| crystal | case | theory | remark | energy of the pre-reaction complex relative to the gas-phase molecule and the bare glass [eV] |
|---|---|---|---|---|
| organosilicate glass (SiCOH) with 25% of its bridges as Si-CH2-Si (Si32C16O48H32 model) | reaction Si-O + HF → Si-F + H-O of one molecule with one Si-O bond, at one 1.63 Å bond picked as typical, with the attacked Si bonded to 4 O, and the leaving O to 2 Si at an angle of 144° to the bond | rev-vdW-DF2 on r2SCAN+rVV10 geometries | not checked against measurements; the glass is a bond-switching model | -0.47 |